amorphous Hf55Al45 oxynitride with 23% N was studied in r2SCAN meta-GGA (remark: a learned potential made the glass), where its static dielectric constant ε0 equals 15.9. amorphous Sb20Ge14S66 was studied in r2SCAN meta-GGA (remark: a learned potential made the glass), where its static dielectric constant ε0 equals 11.1. amorphous Hf93Al7 oxynitride with 41% N was studied in r2SCAN meta-GGA (remark: a learned potential made the glass), where its static dielectric constant ε0 equals 23.3. Within r2SCAN meta-GGA, non-crystalline Al₀.₅₇Y₀.₃₃Hf₀.₁O₁.₀₈₉N₀.₃₀₇ (remark: a learned potential made the glass) is found to have a static dielectric constant ε0 of 14.0. Within r2SCAN meta-GGA, amorphous In75Zn19Sn6 oxide (remark: a learned potential made the glass) is found to have a static dielectric constant ε0 of 15.8. Within r2SCAN meta-GGA, non-crystalline Ge₃₄As₁₄S₂₉Se₂₃ (remark: a learned potential made the glass) is found to have a static dielectric constant ε0 of 11.9. Within r2SCAN meta-GGA, non-crystalline 51Al₂O₃–49Ta₂O₅ (mol%) (remark: a learned potential made the glass) is found to have a static dielectric constant ε0 of 11.7. non-crystalline 71.9HfO₂–24SiO₂–4.2Al₂O₃ (mol%) was studied in r2SCAN meta-GGA (remark: a learned potential made the glass), where its static dielectric constant ε0 equals 13.5. Within r2SCAN meta-GGA, non-crystalline 88HfO₂–12MgO (mol%) (remark: a learned potential made the glass) is found to have a static dielectric constant ε0 of 18.3. non-crystalline 66.7SiO₂–19B₂O₃–14.3TiO₂ (mol%) was studied in r2SCAN meta-GGA (remark: a learned potential made the glass), where its static dielectric constant ε0 equals 4.16. Within r2SCAN meta-GGA, non-crystalline Hf₀.₃₈Al₀.₃₇Y₀.₂₅O₀.₆₇₆N₀.₆₇₆ (remark: a learned potential made the glass) is found to have a static dielectric constant ε0 of 17.8. Within r2SCAN meta-GGA, amorphous Ge35S65 (remark: a learned potential made the glass) is found to have a static dielectric constant ε0 of 6.98. non-crystalline 46.2HfO₂–33.3ZrO₂–7.5Al₂O₃–12.9SiO₂ (mol%) was studied in r2SCAN meta-GGA (remark: a learned potential made the glass), where its static dielectric constant ε0 equals 16.6. Within r2SCAN meta-GGA, non-crystalline 84.4SiO₂–11B₂O₃–4.6Al₂O₃ (mol%) (remark: a learned potential made the glass) is found to have a static dielectric constant ε0 of 3.89. non-crystalline 34.4In₂O₃–21.9Ga₂O₃–43.8ZnO (mol%) was studied in r2SCAN meta-GGA (remark: a learned potential made the glass), where its static dielectric constant ε0 equals 13.6. non-crystalline 83.7TiO₂–12.2Ta₂O₅–4.1Lu₂O₃ (mol%) was studied in r2SCAN meta-GGA (remark: a learned potential made the glass), where its static dielectric constant ε0 equals 25.8.